{"formula": "monoclinic Mg4O8SnZr", "sg": "P2/m, monoclinic", "xc": "DFT-LDA", "mean atomic volume [Å3/atom]": 11}